{"compound": "wurtzite ZnO", "space_group": "P63mc", "system": "Li on Zn's site next to interstitial Li, charge 0, atom: Li with 3 O at 1.81 to 1.96 Å, 1 Li at 2.07 Å and 4 Zn at 2.58 to 2.67 Å, part of the defect", "method": "r2SCAN ΔSCF", "remark": "such values missed their lab check, which had only other elements", "ΔE_B(Li 1s) relative to Li_Zn (q = -1) [eV]": 1.64, "initial-state term of ΔE_B(Li 1s) (reference: Li on the Zn site, defect charge -1) [eV]": 1.87, "core-hole screening contribution to the Li 1s binding-energy shift with respect to substitutional Li_Zn with charge -1 [eV]": -0.23}
{"compound": "beta-Ga2O3", "space_group": "C2/m", "system": "Be on Ga's site next to interstitial Li, charge 0, on the Ga site with 4 O at 1.84 to 1.87 Å, atom: Li with 4 O at 1.79 to 1.94 Å, 1 Ga at 2.26 Å and 1 Be at 2.27 Å, part of the defect", "method": "r2SCAN ΔSCF", "remark": "such values missed their lab check, which had only other elements", "ΔE_B(Li 1s) relative to Li_Ga (q = -2) [eV]": 1.32, "initial-state term of ΔE_B(Li 1s) (reference: Li on the Ga site, defect charge -2) [eV]": 1.69, "core-hole screening contribution to the Li 1s binding-energy shift with respect to substitutional Li_Ga with charge -2 [eV]": -0.37}
{"compound": "periclase (magnesium oxide)", "system": "Li_Mg-Ga_Mg associate, charge 0, atom: Li with 6 O at 2.12 to 2.19 Å, part of the defect", "method": "PBEsol ΔSCF on r2SCAN geometries", "remark": "such values missed their lab check, which had only other elements", "ΔE_B(Li 1s) relative to Li_Mg (q = -1) [eV]": 0.40}
{"compound": "monoclinic hafnium oxide", "space_group": "P2_1/c, No. 14", "system": "Li_i-Ti_Hf associate, charge +1, atom: Li with 5 O at 1.84 to 2.13 Å, 1 Ti at 2.37 Å and 2 Hf at 2.65 to 2.84 Å, part of the defect", "method": "r2SCAN ΔSCF", "remark": "such values missed their lab check, which had only other elements", "ΔE_B(Li 1s) relative to Li_Hf (q = -3) [eV]": 0.98, "initial-state term of ΔE_B(Li 1s) (reference: Li on the Hf site, defect charge -3) [eV]": 1.66, "core-hole screening contribution to the Li 1s binding-energy shift with respect to substitutional Li_Hf with charge -3 [eV]": -0.68}